Q: What does hybrid DFT (HSE06) give for a neutral Mg vacancy (VMg) (site 3 of 4) in Mg<sub>7</sub>CuO<sub>8</sub> (space group #123) (periodic cell with 32 atoms) (remark: doubtful: a missing or small moment may come from starting with too little spin, or none)?
A: The near-Fermi-level density of states (DOS, window half-width ≈ 0.4 eV) is 0.006 states/eV per atom.

Q: What does rev-vdW-DF2 give for a neutral Os-on-Y antisite in YOs3B2 (space group P6/mmm) (36-atom cell, from the pure elements) (remark: doubtful: it includes the strain energy of another functional's geometry)?
A: The defect formation energy is 3.3 eV.

Q: What does hybrid DFT (HSE06) give for the (10-11) surface plane of Au<sub>3</sub>Al<sub>2</sub> (space group #166) (t<sub>film</sub> = 10.5 Å) (remark: doubtful: it includes the strain energy of another functional's geometry)?
A: The specific surface energy is 0.9 J/m^2.

Task: estimate the hybrid DFT (HSE06) result for Al<sub>5</sub>NAs<sub>3</sub>Sb (space group #8).
Answer: theoretical HOMO-LUMO energy gap ΔE<sub>HL</sub> 0.000 eV

Q: What does DFT (r2SCAN) give for neutral interstitial H (H<sub>i</sub>) in BaZrSiO<sub>5</sub> (space group #15) (periodic cell with 32 atoms) (remark: doubtful: differences from other cells or methods may come from unequal k-meshes, smearings or other settings)?
A: The max. atomic spin moment m<sub>s</sub> is 0.544 μ_B.

Q: What does DFT (r2SCAN) give for a neutral La vacancy (VLa) (next to 2 Po and 4 Te) in La<sub>4</sub>PoTe<sub>3</sub> (space group #221) (periodic cell with 32 atoms)?
A: The near-Fermi-level density of states (DOS, window half-width ≈ 0.4 eV) is 0.649 states/eV per atom.

Task: estimate the r2SCAN+SOC result for the (010) surface plane of NaHgSe (space group #12) (t<sub>film</sub> = 8.0 Å) (remark: doubtful: it includes the strain energy of another functional's geometry).
Answer: specific surface energy 0.2 J/m^2

Q: What does WC give for ZnGePAs (space group #9) (remark: doubtful: it includes the strain energy of another functional's geometry)?
A: The ΔE<sub>f</sub> is -0.2 eV/atom.

Task: estimate the hybrid DFT (HSE06) result for a neutral Ag-on-Sn antisite defect (AgSn) in AgSnBi (space group #166) (periodic cell with 24 atoms).
Answer: near-Fermi-level density of states (DOS, window half-width ≈ 0.4 eV) 0.201 states/eV per atom

Measurements on AgAlGeSe4 (phase not stated) find an optical gap of 2.02 eV (298 K).
Task: estimate the hybrid DFT (HSE06) result for AgAlGeSe<sub>4</sub> (space group #82).
Answer: theoretical largest E<sub>g</sub> near the Fermi energy 2.404 eV and theoretical HOMO-LUMO energy gap ΔE<sub>HL</sub> 2.404 eV

Q: What does DFT (r2SCAN) give for Hf2TaPt9 (space group P4/mmm)?
A: The length of lattice vector a is 3.991 Å and the c-axis length is 12.01 Å.

Q: What does WC give for Sr15TaO16 (space group Im-3m) (remark: doubtful)?
A: The max. atomic spin moment m<sub>s</sub> is 0.091 μ_B.

Q: What does PET-MAD-S 1.6 (machine-learned potential) give for the (010) surface of In4NP2As (space group Cm) (10.1 Å film)?
A: The specific surface energy is 0.6 J/m^2.

Task: estimate the MACE-MPA-0 (machine-learned potential) result for Cd<sub>4</sub>Zn<sub>4</sub>SeO<sub>7</sub> (space group #8) (intermediate pair configuration).
Answer: energy of the pair relative to the two isolated defects -0.450 eV

Task: estimate the DFT (PBEsol) result for CoPSe (space group #198).
Answer: volume 14 Å3/atom

Q: What does r2SCAN+rVV10 give for an isolated sheet of Fe<sub>2</sub>Ga<sub>2</sub>S<sub>5</sub> (space group #164) (1 monolayer) (remark: not the ground state)?
A: The CBM depth below vacuum is 4.0 eV.

Q: What does r2SCAN+D3(BJ)-ATM give for the (001) surface plane of monoclinic RhBi<sub>2</sub> (t<sub>film</sub> = 6.2 Å)?
A: The specific surface energy is 0.5 J/m^2.

Q: What does SOGGA give for Hg substituting for Ga (site 3 of 3) in Sr2Ir3AgGa4 (space group C222) (1 in 12) (remark: doubtful: it includes the strain energy of another functional's geometry)?
A: The energy of substitution is 1.1 eV.

Task: estimate the rev-vdW-DF2 result for a neutral Pd interstitial in RhPd3Ge4 (space group Pm) (32-atom cell).
Answer: near-Fermi-level density of states (DOS, window half-width ≈ 0.4 eV) 0.279 states/eV per atom

Q: What does DFT (r2SCAN) give for CrNiF<sub>6</sub> (space group #148)?
A: The length of lattice vector a is 4.900 Å and the c-axis length is 13.17 Å.

Task: estimate the SevenNet-l3i5 (machine-learned potential) result for a neutral P vacancy (5-fold site) in Ca2GeP2 (space group Cmc21) (30-atom cell, from the pure elements).
Answer: defect formation energy 1.2 eV

Q: What does r2SCAN+SOC give for the (101) surface plane of Sc<sub>5</sub>PtAu<sub>4</sub> (space group #123) (t<sub>film</sub> = 13.2 Å)?
A: The workfunction is 3.5 eV.

Q: What does DFT (LDA) give for neutral interstitial N (N<sub>i</sub>) in YRuAl<sub>11</sub> (space group #2) (periodic cell with 26 atoms)?
A: The near-Fermi-level density of states (DOS, window half-width ≈ 0.4 eV) is 0.378 states/eV per atom.

Q: What does DFT (r2SCAN) give for Sc<sub>5</sub>Bi (space group #65)?
A: The volume is 24 Å3/atom.

Q: What does hybrid DFT (HSE06) give for the (101) surface plane of Sr<sub>2</sub>Ag (space group #140) (t<sub>film</sub> = 13.2 Å)?
A: The near-Fermi-level density of states (DOS, window half-width ≈ 0.2 eV) is 0.688 states/eV per atom.

Task: estimate the DFT (PBEsol) result for Ca<sub>2</sub>PdO<sub>4</sub> (space group #227).
Answer: ΔE<sub>f</sub> -1.5 eV/atom

Q: What does hybrid DFT (HSE06) give for the (100) surface plane of Cd<sub>6</sub>SSe<sub>4</sub>Te (space group #5) (t<sub>film</sub> = 6.5 Å)?
A: The specific surface energy is 0.3 J/m^2.

Task: estimate the DFT (PBEsol) result for the (110) surface plane of PdCrO<sub>4</sub> (space group #109) (t<sub>film</sub> = 6.7 Å).
Answer: near-Fermi-level density of states (DOS, window half-width ≈ 0.2 eV) 0.283 states/eV per atom, spin polarisation of the electronic states near the Fermi level 49.18 % and max. atomic spin moment m<sub>s</sub> 1.231 μ_B

Task: estimate the DFT (r2SCAN) result for TiV5Sn2 (space group P-4m2).
Answer: near-Fermi-level density of states (DOS, window half-width ≈ 0.4 eV) 1.302 states/eV per atom

Task: estimate the hybrid DFT (HSE06) result for La<sub>4</sub>PdPt<sub>3</sub>P<sub>2</sub>As<sub>2</sub>O<sub>4</sub> (space group #42).
Answer: theoretical band gap 0.0 eV

Task: estimate the hybrid DFT (HSE06) result for pyrochlore In<sub>2</sub>Ir<sub>2</sub>O<sub>7</sub>.
Answer: volume 11 Å3/atom

Q: What does MACE-MPA-0 (machine-learned potential) give for a neutral In-on-Sc antisite defect (InSc) (site 1 of 3) in Sc<sub>2</sub>InN<sub>3</sub> (space group #10) (24-atom simulation cell, with respect to the elemental phases)?
A: The defect formation energy is 4.6 eV.